Simulation summary

## Al₃Y (P6₃/mmc), C interstitial paired with an Al vacancy
r2SCAN results
remark: not checked against measurements; probably only metastable against splitting into two defects
defect formation energy relative to the lowest-energy C site at the Al-rich limit where a native defect becomes spontaneous: 2.25 eV
defect formation energy relative to the lowest-energy C site at the Y-rich limit where a native defect becomes spontaneous: 1.07 eV
formation energy relative to the most stable C site, at the midpoint of the chemical potential range: 1.66 eV

## β-Si3N4(10-10) with 4.5 NH2 and 4.5 NH per nm², etch step (*N)2SiF2 + HCl(g) → (*N)SiClF2 + *NH (HCl breaking the Si-N back bond; once the site has reacted with 1 HF), 1.32 nm² cell
r2SCAN+rVV10 results
remark: this method missed its lab check on barriers; a higher saddle may lie on the way; the saddle covers only a later part of the step
transition-state energy relative to the separated reactants: 1.11 eV

## BH₂ on B-precovered Ru(101̄5) (11.8 B/nm²), 1.35 nm² cell
r2SCAN+rVV10//rev-vdW-DF2 results
remark: the same calculation in rev-vdW-DF2 missed its lab check on clean surfaces
energy of formation from BH₃(g) and H₂(g): -2.45 eV
adsorption energy difference from the bare surface (positive if weaker): 0.48 eV

## shorted capacitor with O-ended IrO₂(100) electrodes on both sides of monoclinic (P21/c) Hf₀.₅Zr₀.₅O₂ (001), 8 cation planes thick, ordered alloy, clamped to the polar phase's lattice, twofold axis a along the polar phase's long axis, rutile IrO2 strained to fit the film, abrupt single-domain model
PBEsol on r2SCAN+rVV10 geometries results
remark: not checked against measurements; the reference film became distorted at an interface
change in the capacitor's total energy on going from the polar film to this phase: 0 meV per formula unit
interface and electrostatic-field part of the energy difference from the polar capacitor: 0.48 J m⁻²

## hexagonal La2O3 (P-3m1), Be on La's site
r2SCAN results
d_min(Be–O), q = +2: 1.64 Å
Be off-site displacement, q = +2: 0.90 Å
d_min(Be–O), q = +1: 1.60 Å
Be off-site displacement, q = +1: 1.05 Å
d_min(Be–O), q = -1: 1.59 Å
Be off-site displacement, q = -1: 1.16 Å

## reaction Ir(hfac)(CO)2* → Ir(hfac)(CO)* + CO* on Ir(100), hfac: hexafluoroacetylacetonate
harmonic transition-state theory on RPBE//rev-vdW-DF2 results
remark: the barrier may be too low, as DFT didn't follow the whole path; it probably has a faster way to split
log10 of the forward rate constant in s⁻¹ at 200 °C: 11.5
log10 of the forward rate constant in s⁻¹ at 300 °C: 11.7
log10 of the forward rate constant in s⁻¹ at 400 °C: 11.9
log10 of the reaction probability per incident gas molecule at 300 °C: 0.0

## a single Pt adatom on bare RuAl(110)
r2SCAN+rVV10 results
remark: this method missed its lab check on barriers; the program warned about an electronic state; the slab's magnetism may be an artefact
hopping barrier along the easiest diffusion direction: 0.612 eV

## hydroxylated w-ZnO(101̄0) (3.0 terminal OH, 3.0 bridging OH and 3.0 H₂O per nm²), reaction O-H* + AlCl3 → O-AlCl2* + HCl (first ligand exchange), 1.34 nm² cell
r2SCAN+rVV10 results
remark: this method missed its lab check on barriers; other bonds change too
activation barrier relative to an intermediate: 0.83 eV
transition-state energy relative to the separated reactants: -2.07 eV
reverse barrier height with respect to an intermediate: 0.88 eV
energetic span of the reaction path, desorption included (largest rise from any state to a later one): 1.14 eV

## amorphous indium gallium zinc oxide with an atomic ratio of In:Ga:Zn = 1:3:6, metal with the most spin at an O vacancy holding one H (charge 0; with one electron trapped on metals)
HSE06 on r2SCAN geometries results
remark: not checked against measurements; a learned potential made the glass; the isotropic part lacks core polarization; such forms are almost never the stable ones; most sites may ionize in a larger cell
mean signed A_iso of ⁶⁷Zn over 8 sites where that is Zn: 343 MHz
isotropic ⁶⁷Zn hyperfine coupling, lowest of 8 sites where that is Zn: 262 MHz
⁶⁷Zn isotropic hfc, maximum among 8 sites occupied by Zn: 474 MHz
1σ spread of ⁶⁷Zn A_iso over 8 sites where that metal is Zn: 76 MHz

## first transition state in the aqueous cleavage of the Si-O bond of Si(NH2)(OH)2-OSiH3 (a cluster model of silicon oxynitride) by OH⁻ with N(CH3)4⁺, 3 further explicit waters, etchant at 1 mol/L, its parts already together, associative path; at this point: Si-O forms
ωB97M-V/SMD//B3LYP-D4 results
Si(central)–O(leaving) Wiberg index: 0.64
charge of the central Si in Knizia's intrinsic atomic orbital scheme: 1.84 e
leaving O atom charge (IAO): -1.03 e
Wiberg bond index of the forming Si–O bond: 0.20

## 4H-silicon carbide (P6₃mc), Mg at the Si position paired with a Si-on-C antisite, 4H polytype, charge -1, C3v symmetry, local vibrational mode: the 4th highest of 4, mostly of atoms other than the defect's Mg, in a phonon gap
r2SCAN results
remark: its lab check passed, but had no case like this
harmonic vibrational wavenumber: 670 cm⁻¹

## dissociation of adsorbed SiF₄ into adsorbed SiF₃ and F on Pt(111)
rev-vdW-DF2 results
remark: not checked against measurements
reaction energy at infinite separation of the adsorbed species: 0.99 eV

## a-TiSi₂O₆, one CO molecule, at one cell's lowest site, centred 2.92 Å from the nearest atom of the undisturbed glass, closest contact C to Ti 2.50 Å, at rest
r2SCAN+rVV10 results
remark: a learned potential made the glass; bonds of the glass change
atoms-in-molecules (AIM) net molecular charge: 0.03 e
intramolecular bond length: 1.131 Å
maximum displacement d_max of any glass atom: 0.66 Å
energy cost of deforming the glass: 0.25 eV

## Zn substituting for Hf near the a-HfO₂/a-InGa₃Zn₂O₈ interface, 1.3 Å into the amorphous HfO2 from interface 2, at a site bonded to 6 O
HSE06 results
remark: one site in one model; a metastable level; involves a charge at which the stack's own anions bond to each other; not converged with the cell's size; a broken-symmetry spin state; this method missed its lab check
E(+2/+1) − EV, with EV of amorphous InGa₃Zn₂O₈: 2.64 eV
energy from the +2/+1 transition level up to the amorphous InGa₃Zn₂O₈ CBM: 0.22 eV
E(+2/+1) − EV, with EV of amorphous HfO₂: 2.56 eV
energy from the +2/+1 transition level up to the amorphous HfO₂ CBM: 2.99 eV

## hydrogen-occupied oxygen vacancy (one H) in a-In-Sn-Zn-O, metal atomic ratio In:Sn:Zn = 1:1:1, Fermi level at the conduction band minimum, against ½O2 and ½H2
r2SCAN results
remark: a learned potential made the glass; not checked against measurements; some of its traps are shallow in r2SCAN, and may ionise in a larger cell; at some sites another trap is over 1 eV lower
standard deviation of the defect formation energy across sites (q = -1): 0.80 eV

## ordered Hf₀.₅Zr₀.₅O₂ (Pc), Ta at the Hf position paired with a Hf vacancy, polar orthorhombic phase, Hf and Zr in alternate (001) planes, charge -3, atom: O with 1 Ta at 1.97 Å and 2 Zr at 2.10 to 2.23 Å, 2.0 Å from the defect
r2SCAN results
net Bader charge on O in the ground state: -1.25 e
Δq_Bader(O) relative to the pristine bulk: 0.09 e

## a (101) superlattice of rutile TiO2 and GeO2, 1 and 3 cation planes in turn, stress-free, space group P21/c, the ideal rutile cell's axes, single domain at 0 K and fixed strain
LDA results
remark: the same calculation in r2SCAN+rVV10 missed its lab check; undoped rutile TiO2 comes out much too soft
average static dielectric constant: 77.7
static dielectric constant along the stacking direction: 18.8
static dielectric constant along a: 92.4
static relative permittivity along the b axis: 108
static dielectric constant along c: 33.0

## amorphous In-Ga-Zn oxide (In:Ga:Zn = 3:1:1), In atom (bonded to 6 O; 3.58 Å from the defect) at interstitial H (charge -1; as a hydroxyl; nearest metals Zn at 2.4 Å, In at 2.6 Å, Ga at 2.6 Å, In at 2.7 Å and In at 2.9 Å)
r2SCAN results
remark: such values missed their lab check, which had only other elements; a learned potential made the glass; metals trap two of the electrons, and in HSE06 such forms are almost never as stable as charge +1; includes a lasting rearrangement of the glass
¹¹⁵In NMR quadrupolar coupling parameter C_Q: -199 MHz
asymmetry parameter η of the electric field gradient tensor: 0.17

## reaction MoH2Cp2* → MoH2(cyclo[CCHCHCHCH])(Cp)* + H* on Mo(111)
rev-vdW-DF2 results
remark: this method puts whole depositions too far uphill; an adsorbate's ring lies on the surface, and has nearly left its metal
reaction energy at infinite separation of the adsorbed species: -0.31 eV

## RuO2 (P42/mnm), Ar migration by the interstitial mechanism, in the fastest direction, along [001], under 1 bar of Ar, as if the solution stayed dilute and no compound formed
PBEsol + harmonic transition-state theory on rescaled r2SCAN geometries and vibrations results
remark: not checked against measurements; run without spin, though r2SCAN would give the crystal moments; the small cell strains the interstitial, raising its energy; reaching this path from the most stable site may cost more
common logarithm of the permeability coefficient in atoms per metre per second at 100 °C: -104.5
common logarithm of the permeability coefficient in atoms per metre per second at 400 °C: -51.5
common logarithm of the permeability coefficient in atoms per metre per second at 800 °C: -27.0

## surface reaction cyclo[C(CH₃)(SiH)CHCHCHCH](ads) → cyclo[C(CH₃)(Si)CHCHCHCH](ads) + H(ads) on ScSi(010) with Sc/Si termination (cell with c < a < b)
harmonic transition-state theory on optB88-vdW//rev-vdW-DF2 results
remark: the same calculation in rev-vdW-DF2 missed its lab check on barriers
log10 of the forward rate constant in s⁻¹ at 200 °C: 9.1
log10 of the forward rate constant in s⁻¹ at 300 °C: 9.9
log10 of the forward rate constant in s⁻¹ at 400 °C: 10.4
log10(k_rev/s⁻¹) at 300 °C, per site at unit coverages: 8.1

## bare anatase TiO2(001), etch step (*Cl)2(*O)TiCl2 → the surface without it + TiCl4(g) (TiCl4 leaving; once the site has reacted with 4 HCl), 1.28 nm² cell
RPBE//r2SCAN+rVV10 results
remark: not checked against measurements; it's only for a move to another site; the saddle may be that of another motion; the surface is metastable, as it has a lower form
activation energy: 0.92 eV
backward barrier from the adsorbed product state: 0.25 eV

## hydroxylated bixbyite In₂O₃(111) with 3.4 bridging OH per nm², etch step *In + *OH + HF(g) + NH3(g) → *In-F + H2O(g) + NH3(g) (HF turning OH into H2O, with NH3 as the proton's relay), 1.78 nm² cell
r2SCAN+rVV10 results
remark: the saddle covers only a later part of the step
In-F distance at the transition state (a bond that the reaction forms): 2.10 Å
N-H distance at the transition state (a bond that the reaction forms): 1.04 Å
O-H distance at the transition state (a bond that the reaction forms): 1.14 Å
scissile F–H bond length in the transition structure: 1.72 Å
scissile N–H bond length in the transition structure: 1.39 Å
O···In distance in the TS, shorter of the two bonds that break: 2.22 Å

## substitutional Al on the Sn site in freestanding SnO monolayer
HSE06 results
remark: not checked against measurements
neutral formation energy from fcc Al and α-Sn: -1.49 eV

## C-type yttria, Ge at the Y position paired with Ge at the Y position, charge -1, spin 1/2, on the Y site with 6 O at a mean 2.28 Å and the Y site with 6 O at a mean 2.28 Å, about C1 symmetry, nucleus: O with 1 Ge at 1.84 Å and 3 Y at 2.35 to 2.44 Å, 1.84 Å from the atom with the most spin
HSE06 results
remark: this charge is never the stable one
¹⁷O Fermi contact term: -56.3 MHz
anisotropic part b of the ¹⁷O hyperfine interaction (A∥ = a_iso + 2b): -13.8 MHz
¹⁷O quadrupole coupling constant: -4.45 MHz
ηQ: 0.18
∫(ρ↑ − ρ↓) dV over the atom's Voronoi cell: 0.084 electrons
s-projected spin magnetization within the atom's PAW sphere: 0.007 electrons

## adsorbate-free Pd(111) surface, ordered monolayer of the amine C8H19N (R-NH2 → RNH2*, R = octyl), 4.36 molecules per nm², 2 per cell
rev-vdW-DF2 results
remark: this kind of calculation missed its lab check; r2SCAN+rVV10's magnetism here may be an artefact; such tilts were far too large
average tail tilt angle from the surface normal: 41 °

## self-trapped holes (a peroxide at charge +2) in amorphous Ga-Zn oxide (Ga:Zn = 1:2), on atoms within a few Å of an O site at the top of the valence band, originally bonded to Zn at 1.94 Å, Zn at 1.95 Å, Zn at 1.99 Å, Zn at 2.04 Å
r2SCAN results
remark: a learned potential made the glass; not checked against measurements, and a related check on crystals missed; one site in one model; the holes would rather be in the valence band
(0/2+) CTL below the CBM: 2.05 eV
(0/2+) CTL above the VBM: -0.50 eV

## interstitial H in amorphous In-Ga-O with an In/Ga atomic ratio of 1/5
HSE06 + transition-state theory with r2SCAN prefactors results
remark: a learned potential made the glass; the activation energy is too high, to judge by measurements
standard deviation over samples of Ea for defect diffusion, charge state +1, T from 100 to 400 °C: 0.13 eV

## hydroxylated monoclinic HfO₂(001) (bridging OH density 7.6 nm⁻²), band of the antisymmetric Hf-O stretch of OH bonded to two Hf (4 modes per cell) at the reacting site after the step O-H* + MoO2Cl2 → O-MoO2Cl* + HCl, 1.1 nm² cell
r2SCAN+rVV10 results
remark: such values missed their lab check in r2SCAN+rVV10; the product may have lower forms; less sure, as it couples to atoms that were held
lowest harmonic frequency in the band: 499 cm⁻¹
harmonic wave number of the uppermost mode in the band: 568 cm⁻¹

## 2H-phase MoTe₂ (P63/mmc) with 1% Sb-for-Te substitution (dopant concentration 2.6×10²⁰ cm⁻³), bulk layered crystal, periodic array of neutral dopants, at the undoped r2SCAN+rVV10 lattice
r2SCAN on r2SCAN+rVV10 geometries results
remark: the same calculation in HSE06 missed its lab check
change in conductivity effective mass on including SOC (pristine host, rigid-band model, same hole density): -10 %

## amorphous indium gallium zinc oxide with an atomic ratio of In:Ga:Zn = 2:1:1, O atom (neighbours Ga at 1.83 Å (which has 4 O), Zn at 1.90 Å (4 O), In at 2.11 Å (6 O)), defect-free, quenched sample 7, 1 eV broadening, energy scale calibrated to ZnO's measured peak
r2SCAN with half a core hole results
remark: such values missed their lab check; a learned potential made the glass
oxygen K-edge XAS onset (0.25 Mb cross-section threshold): 532.20 eV
center of gravity of the O K-edge absorption from 528 to 548 eV: 539.15 eV
photon energy hν of the single maximum in the O K-edge photoabsorption cross-section: 538.4 eV

## amorphous Ga-Zn oxide (Ga:Zn = 1:1), O atom (neighbours Ga at 1.83 Å (which has 4 O), Ga at 1.94 Å (5 O), Ga at 2.00 Å (5 O)), defect-free, quenched sample 1, 1 eV broadening, energy scale calibrated to ZnO's measured peak
LAK with a full core hole on r2SCAN geometries results
remark: such values missed their lab check; a learned potential made the glass
oxygen K-edge XAS onset (0.25 Mb cross-section threshold): 532.42 eV
center of gravity of the O K-edge absorption from 528 to 548 eV: 539.11 eV
oxygen K-edge absorption peak energy (1st of 3 peaks): 534.0 eV
photon energy of O K-edge absorption peak 2 of 3: 541.2 eV
hν at O K-edge XAS peak 3 of 3: 546.8 eV